Computed values

Within DFT-r2SCAN, Sr$_2$CaCu$_3$O$_6$ (space group P4/mmm) is found to have a shear modulus G of 46.8 GPa, a Young modulus of 122 GPa, a negative ratio of transverse to axial strain of 0.30, a mass per unit volume of 5.11 g/cm3, an inverse volume compressibility of 98.3 GPa and a universal anisotropy index (5G_V/G$_R$ + K$_V$/K$_R$ − 6) of 1.8. Within r²SCAN+rVV10, C$_{14}$H$_{14}$CdN$_2$O$_5$ (space group P$\bar{1}$) is found to have a shear modulus G of 7.8 GPa, a Young modulus of 20.5 GPa, a negative ratio of transverse to axial strain of 0.32, a mass per unit volume of 1.98 g/cm3, an inverse volume compressibility of 14.0 GPa and a universal anisotropy index (5G_V/G$_R$ + K$_V$/K$_R$ − 6) of 8.1.